Simulation summary

Q: What does VASP (PBE, half hole) give for the Si(O)(O)–CH2–Si dimer terminated with hydrogen at both ends under +0.5% strain?
A: The Si 2p shift of the left atom is 2.88 eV and the Si 2p shift of the right atom is 0.77 eV.